[r2SCAN meta-GGA] IGZO [P2/m, No. 10], Ga-site Si adjacent to a vacant Ga site, Ga and Zn ordered in rows, charge -2, C1 symmetry, local vibrational mode: the 2nd highest of 4: fraction of the mode's kinetic energy on one O atom 1.65 Å from the defect Si atom = 0.45, fraction of the mode's kinetic energy localized on the defect's Si atom = 0.35, fraction of the mode's kinetic energy on one O atom 1.67 Å from the defect Si atom = 0.09, fraction of the mode's kinetic energy on one O atom 1.61 Å from the defect Si atom = 0.07
[r²SCAN+rVV10] HCHO on trimethylsilylated α-cristobalite SiO₂(101) (2.4 OSiMe3 and 2.4 OH per nm²), coverage 0.61 per nm², reacted: C2H5O (with CH3 from the surface, on Si) (remark: not checked against measurements; one of several forms of this termination; other products may be lower): energy change on reactive adsorption of the gas-phase molecule (negative if exothermic) = -2.40 eV